crystal, symmetry, case, expt., method, remark, result
NiCo2Ti, "P4/mmm, #123", "point defect Ti_Ni^0, 32-atom supercell", -, DFT-r2SCAN, doubtful, "avg. 1NN radial relaxation around the defect (+ outward, − inward) 0.066 Å; largest atomic shift in the host crystal 0.111 Å"
Bi4Sb2SeTe8, -, "point defect V_Bi^0 (next to 2 Se and 4 Te) in a sheet, 30-atom supercell", -, DFT-PBEsol, "doubtful: the cell, or its vacuum, may be too small for this result", electron work function 5.23 eV
Yb4As3, "I-43d, #220", -, -, DFT-r2SCAN, -, density of states N(E) averaged over approximately EF ± 0.4 eV 0.608 states/eV per atom
CrTi2Zr2N5(110) slab, "I4/mmm, #139", 4.4 Å thick layer, -, DFT-PBEsol, doubtful: the cell isn't fully relaxed, magnetization M 0.23 μB/atom
ordered Mg0.25Zn0.75S0.5Se0.5, "Pm, #6", -, -, DFT-HSE06, -, computed bandgap energy 2.83 eV
CuTiHf(100) slab, "P4/nmm, #129", 7.6 Å thick layer, -, PET-MAD-S 1.6 (machine-learned potential), -, E_surf 2.27 J/m2
Fe2LaSi(11-20) slab, "R3m, #160", 5.9 Å thick layer, -, DFT-PBEsol, -, density of states N(E) averaged over approximately EF ± 0.2 eV 0.907 states/eV per atom; spin polarization ratio near the Fermi energy 2.61 %; maximum local spin moment 1.956 μ_B
Cs3H2Br, P-3m1, "Ba substituting for Cs (next to 6 H), 1 in 12", -, DFT-PBEsol, -, substitution energy 0.31 eV
ordered SrTe0.25S0.75, "Pm-3m, #221", -, -, DFT-PBEsol, -, volume 29.3 Å³ per atom
SiBiTe3, -, "point defect V_Te^0 in a sheet, supercell size: 30 atoms, reference: pure elements", -, DFT-r2SCAN, -, defect formation energy 1.74 eV
ordered Mg0.5Zn0.5O, "P2/m, #10", -, "Mg0.5Zn0.5O (alloy): band gap 4.5 eV (film, metastable solid solution)", CAM-B3LYP, -, computed largest spacing between adjacent energy levels near the Fermi level 7.200 eV; computed HOMO-LUMO gap 7.200 eV
CaCs4F5, "I4/m, #87", "point defect Ca_i^0, 30-atom supercell", -, DFT-r2SCAN, -, density of states N(E) averaged over approximately EF ± 0.4 eV 0.192 states/eV per atom